First-principles data

Q: What does DFT (r2SCAN) give for a C(Al) center in ordered Ga0.75Al0.25P (P-43m) (an ordered alloy)?
A: The Bader charge of the C atom (defect charge +1) is -1.06 e, the Bader charge of the C atom (defect charge 0) is -1.41 e and the Bader charge of the C atom (defect charge -1) is -1.79 e.